First-principles data

an isolated Cu adatom on one Nb layer pseudomorphic with W(110) was studied in r2SCAN+rVV10 (remark: the added element's arrangement is assumed), where its shortest distance to an Nb atom at the most stable adsorption site equals 2.57 Å, its vertical adatom height in the most favourable adsorption site, referenced to the clean surface's outermost atom equals 2.00 Å, its net atomic charge from Bader analysis at the most stable site equals -0.45 e and its abs(ms) of the adatom from Hirshfeld partitioning, lowest-energy adsorption site equals 0.00 Bohr magnetons.

an isolated Co adatom on one Nb layer pseudomorphic with Mo(110) was studied in r2SCAN+rVV10 (remark: functionals disagree on its spin; the added element's arrangement is assumed), where its dTS(ad–Nb), shortest, lowest-barrier hop equals 2.47 Å, its perpendicular height at the transition state for the most favourable hop, referenced to the clean surface's highest atom equals 1.99 Å, its q_Bader(TS), lowest-barrier hop equals -0.38 e and its unsigned Hirshfeld spin moment of the adatom in the transition state for the easiest hop equals 1.95 Bohr magnetons.

Nb/Nb(1 ML)/Ta(110) with the overlayer pseudomorphic, single adatom was studied in r2SCAN+rVV10 (remark: functionals disagree on its spin; the added element's arrangement is assumed), where its shortest distance to an Nb atom at the most stable adsorption site equals 2.52 Å, its vertical adatom height in the most favourable adsorption site, referenced to the clean surface's outermost atom equals 1.80 Å, its net atomic charge from Bader analysis at the most stable site equals -0.11 e and its abs(ms) of the adatom from Hirshfeld partitioning, lowest-energy adsorption site equals 1.07 Bohr magnetons.